Within r²SCAN+SOC, orthorhombic C12H20Si2 [C222_1] is found to have a SOC-induced valence-band spin splitting of 1 meV and a magnitude of the conduction-band spin splitting of 0.00 meV.

Within r²SCAN+SOC, orthorhombic Hf(SO4)2·4H2O [Fddd] is found to have a SOC-induced valence-band spin splitting of 0.00 meV, a spin-splitting parameter α of the valence band of 0.00 eV Å, a magnitude of the conduction-band spin splitting of 0.00 meV and a SOC-induced spin-splitting parameter α (conduction band) of 0.00 eV Å.

Within r²SCAN+SOC, monoclinic IrAsP [P2_1/c] is found to have a SOC-induced valence-band spin splitting of 0.00 meV, a spin-splitting parameter α of the valence band of 0.00 eV Å, a magnitude of the conduction-band spin splitting of 0.00 meV and a SOC-induced spin-splitting parameter α (conduction band) of 0.00 eV Å.

triclinic C6H9Cl3N2O5Sn [P-1] was studied in r²SCAN+SOC, where its SOC-induced valence-band spin splitting equals 0.00 meV, its spin-splitting parameter α of the valence band equals 0.00 eV Å, its magnitude of the conduction-band spin splitting equals 0.00 meV and its SOC-induced spin-splitting parameter α (conduction band) equals 0.00 eV Å.

tetragonal PtFr3H5 [P4/mbm] was studied in r²SCAN+SOC, where its SOC-induced valence-band spin splitting equals 0.00 meV, its spin-splitting parameter α of the valence band equals 0.00 eV Å, its magnitude of the conduction-band spin splitting equals 0.00 meV and its SOC-induced spin-splitting parameter α (conduction band) equals 0.00 eV Å.

tetragonal Zn2LiKO3 [P4_2/mnm] was studied in r²SCAN+SOC, where its SOC-induced valence-band spin splitting equals 0.00 meV, its spin-splitting parameter α of the valence band equals 0.00 eV Å, its magnitude of the conduction-band spin splitting equals 0.00 meV and its SOC-induced spin-splitting parameter α (conduction band) equals 0.00 eV Å.

Within r²SCAN+SOC, triclinic C11H15BO3 [P-1] is found to have a SOC-induced valence-band spin splitting of 0.00 meV, a spin-splitting parameter α of the valence band of 0.00 eV Å, a magnitude of the conduction-band spin splitting of 0.00 meV and a SOC-induced spin-splitting parameter α (conduction band) of 0.00 eV Å.

triclinic C14H18Cl2N6O6 [P-1] was studied in r²SCAN+SOC, where its SOC-induced valence-band spin splitting equals 0.00 meV, its spin-splitting parameter α of the valence band equals 0.00 eV Å, its magnitude of the conduction-band spin splitting equals 0.00 meV and its SOC-induced spin-splitting parameter α (conduction band) equals 0.00 eV Å.

Within r²SCAN+SOC, triclinic C4H4O2N2 [P-1] is found to have a SOC-induced valence-band spin splitting of 0.00 meV, a spin-splitting parameter α of the valence band of 0.00 eV Å, a magnitude of the conduction-band spin splitting of 0.00 meV and a SOC-induced spin-splitting parameter α (conduction band) of 0.00 eV Å.

orthorhombic GaCsH4 [Pnma] was studied in r²SCAN+SOC, where its SOC-induced valence-band spin splitting equals 0.00 meV, its spin-splitting parameter α of the valence band equals 0.00 eV Å, its magnitude of the conduction-band spin splitting equals 0.00 meV and its SOC-induced spin-splitting parameter α (conduction band) equals 0.00 eV Å.

triclinic C4H14N16O2 [P-1] was studied in r²SCAN+SOC, where its SOC-induced valence-band spin splitting equals 0.00 meV, its spin-splitting parameter α of the valence band equals 0.00 eV Å, its magnitude of the conduction-band spin splitting equals 0.00 meV and its SOC-induced spin-splitting parameter α (conduction band) equals 0.00 eV Å.

Within r²SCAN+SOC, triclinic C13H14ClN5 [P-1] is found to have a SOC-induced valence-band spin splitting of 0.00 meV, a spin-splitting parameter α of the valence band of 0.00 eV Å, a magnitude of the conduction-band spin splitting of 0.00 meV and a SOC-induced spin-splitting parameter α (conduction band) of 0.00 eV Å.

hexagonal CaP [P-62m] was studied in r²SCAN+SOC, where its SOC-induced valence-band spin splitting equals 0.00 meV and its magnitude of the conduction-band spin splitting equals 0.00 meV.

Within r²SCAN+SOC, triclinic NaHSe2 [P1] is found to have a SOC-induced valence-band spin splitting of 15 meV, a magnitude of the conduction-band spin splitting of 3 meV and a SOC-induced spin-splitting parameter α (conduction band) of 0.09 eV Å.

Within r²SCAN+SOC, rhombohedral BaSiF6 [R-3m] is found to have a SOC-induced valence-band spin splitting of 0.00 meV, a spin-splitting parameter α of the valence band of 0.00 eV Å, a magnitude of the conduction-band spin splitting of 0.00 meV and a SOC-induced spin-splitting parameter α (conduction band) of 0.00 eV Å.

Within r²SCAN+SOC, tetragonal C4H6HgN8 [I4_1/a] is found to have a SOC-induced valence-band spin splitting of 0.00 meV, a spin-splitting parameter α of the valence band of 0.00 eV Å, a magnitude of the conduction-band spin splitting of 0.00 meV and a SOC-induced spin-splitting parameter α (conduction band) of 0.00 eV Å.